Computed values

Calculations on a Ga atom (bonded to 4 O at 1.81 to 1.95 Å) in amorphous In-Ga-Zn oxide (In:Ga:Zn = 1:3:2) (defect-free, quenched sample 3) with r²SCAN (remark: such values missed their lab check; a learned potential made the glass) yield a C_Q (e²qQ/h) of ⁷¹Ga of -28.3 MHz and a quadrupolar asymmetry of 0.63.

With HSE06 on r²SCAN geometries, we obtain for a Ga atom (bonded to 4 O; 3.08 Å from the defect) at an O vacancy (charge +2; the missing O was bonded to 2 In and 1 Zn; nearest metals In at 2.6 Å, In at 2.6 Å, Zn at 2.9 Å, Ga at 3.1 Å and In at 3.5 Å) in amorphous In-Ga-Zn oxide (In:Ga:Zn = 3:1:1) (remark: such values missed their lab check; a learned potential made the glass; includes a lasting rearrangement of the glass) a C_Q (e²qQ/h) of ⁷¹Ga of -16.8 MHz.